Calculated properties

formula & space group & case & method & remark & result & observed \\
\hline
Se2S & C2 & +2.4% biaxial strain in the (010) plane & rev-vdW-DF2 & - & energy relative to the unstrained cell 5.295 meV/atom; mean in-plane stress, positive in tension 1.432 GPa & - \\
YRu & Pm-3m & - & PET-OMAD-S (machine-learned potential) & without LO-TO splitting & highest zone-center phonon frequency 165 cm⁻¹ & - \\
Al4GaPAs4 & Imm2, orthorhombic & - & rMS-RPBEl & doubtful & mean electron effective mass 0.34 electron masses & - \\
Ga2Pd & Fm-3m, cubic & - & DFT (PBEsol) & - & lowest optical phonon at the zone centre (negative if imaginary) 159.9 cm⁻¹ & - \\
ScInSe3 & P21/m & - & DFT (PBEsol) & doubtful & mean electronic relative permittivity 8.272; long-wavelength refractive index (mean over directions) 2.876 & - \\
La6Sb2AsTe3 & C2/m, monoclinic & - & DFT (PBEsol) & - & bulk modulus 63 GPa & - \\
scheelite-type CaMoO4 & I41/a & +3% biaxial strain in the (110) plane & r2SCAN meta-GGA & - & lattice constant c 11.72 Å; density 4.113 g/cm³; mean distance to the nearest neighbour 1.886 Å; shortest distance from Mo to its first shell of neighbours 1.774 Å; longest distance from Mo to its first shell of neighbours 1.784 Å; strain normal to the (110) plane -2.051 % & unstrained CaMoO4 (I41/a): a = 5.23, c = 11.44 Å; unstrained CaMoO4 (tetragonal, I41/a): density 4.255 g/cm³ (X-ray density) \\
Cr4NbHf & F-43m, cubic & - & MACE-MPA-0 (machine-learned potential) & without LO-TO splitting & highest zone-center phonon frequency 299 cm⁻¹ & - \\
SnMgLi2Se3S & P1, triclinic & - & r2SCAN meta-GGA & - & density 3.551 g/cm³; mean distance to the nearest neighbour 2.477 Å; lattice constant a 5.885 Å; lattice constant b 5.928 Å; lattice constant c 7.055 Å; mean distance from the Sn site to its 4 nearest neighbours 2.508 Å & - \\
TiS2 & C2/m & - & GW (G0W0 from r²SCAN) & - & calculated smallest direct gap 0.967 eV & - \\
In6P5Sb & P3m1 & - & DFT (PBEsol) & - & bulk modulus 61 GPa & - \\
Cd4BeSe3Te2 & Imm2, orthorhombic & at 2 GPa & HSE06 hybrid DFT & - & lattice constant a 4.212 Å; lattice constant b 4.250 Å; lattice constant c 30.88 Å; density 5.713 g/cm³; mean distance to the nearest neighbour 2.583 Å; shortest distance from Te to its first shell of neighbours 2.468 Å & - \\
CaSrAsCl & R3m, rhombohedral & - & DFT (PBEsol) & - & mean electron effective mass 0.44 electron masses & - \\
Al3PO7 & R3m, rhombohedral & - & DFT (PBEsol) & - & elastic constant C13 120.2 GPa; elastic constant C33 324.7 GPa; elastic constant C44 88.81 GPa; Poisson's ratio (Hill average) 0.287; longitudinal speed of sound in a polycrystal 9.439 km/s; transverse speed of sound in a polycrystal 5.156 km/s & - \\
Bi4Sn2ZnHg & I-4, tetragonal & - & PBEsol+D3(BJ) & - & density of states within about 0.2 eV of the Fermi level 0.147 states/eV per atom & - \\
Al3PdRh2Zr3 & P-62m, hexagonal & - & r2SCAN meta-GGA & - & density of states within about 0.2 eV of the Fermi level 0.465 states/eV per atom & - \\
CuCaC2 & Amm2, orthorhombic & - & DFT (PBEsol) & - & resistivity at 300 K 41.2 μΩ cm & - \\
AlMoW4 & P4/mmm, tetragonal & - & DFT (PBEsol) & - & density of states within about 0.2 eV of the Fermi level 1.002 states/eV per atom; shear modulus (Hill average) 86.53 GPa; Young's modulus (Hill average) 233.4 GPa; elastic constant C11 395.1 GPa; elastic constant C12 180.0 GPa; elastic constant C13 215.1 GPa & - \\
Ga2In2As3Sb & Cmm2, orthorhombic & - & r2SCAN meta-GGA & - & highest zone-centre vibration of the computed cell 232.0 cm⁻¹ & - \\
Al2Ge2O7 & C2/m, monoclinic & - & SevenNet-l3i5 (machine-learned potential) & - & shear modulus (Hill average) 64.62 GPa; Young's modulus (Hill average) 170.8 GPa; Poisson's ratio (Hill average) 0.322; longitudinal speed of sound in a polycrystal 7.601 km/s; transverse speed of sound in a polycrystal 3.898 km/s; elastic Debye temperature 583.7 K & - \\
Hg4ZnSe2Te3 & I-4m2, tetragonal & - & Stillinger-Weber (force field) & - & elastic constant C44 19.61 GPa; Poisson's ratio (Hill average) 0.343; longitudinal speed of sound in a polycrystal 3.003 km/s; transverse speed of sound in a polycrystal 1.468 km/s; elastic Debye temperature 157.5 K & - \\
ZnAgZr & P-6m2, hexagonal & - & HISS & - & volume 17.9 Å³ per atom & - \\
CuTi2Ge & P4/mmm, tetragonal & -1% biaxial strain in the (001) plane & r2SCAN meta-GGA & - & density of states within about 0.2 eV of the Fermi level 0.914 states/eV per atom; mean Fermi velocity 2.805 10⁵ m/s; energy relative to the unstrained cell 1.019 meV/atom; mean in-plane stress, positive in tension -1.230 GPa & - \\
GaNb & Cmcm, orthorhombic & -1.5% biaxial strain in the (010) plane, other dimensions held & DFT-LDA & - & mean Fermi velocity 4.731 10⁵ m/s; energy relative to the unstrained cell 10.89 meV/atom; mean in-plane stress, positive in tension -6.999 GPa & - \\
Cu4Zr6TiSc & I4mm, tetragonal & -2.4% biaxial strain in the (001) plane & DFT (PBEsol) & without LO-TO splitting & highest zone-center phonon frequency 265 cm⁻¹ & - \\
CoTa & Pm-3m, cubic & on the lattice of VCo & optB86b-vdW & - & net magnetic moment 0.00 μB per atom & - \\
SrSnS2 & R-3m & - & vdW-DF2 & - & lowest optical phonon at the zone centre (negative if imaginary) 30.31 cm⁻¹ & - \\
Ba2Al4Si3Ge & P-4m2 & - & DFT (PBEsol) & - & formation energy -0.32 eV per atom & - \\
ZnCd2MgTe4 & I-4, tetragonal & - & DFT (PBEsol) & - & mean electron effective mass 0.10 electron masses & - \\
SnGa2MgN4 & I-42m, tetragonal & - & mTASK & - & mean electron effective mass 0.18 electron masses & - \\
SnAl2ZnN4 & I-4, tetragonal & - & HISS & - & calculated band gap 3.86 eV & - \\
CaSrBr4 & P2/m, monoclinic & - & rVV10 & - & calculated band gap 3.91 eV & - \\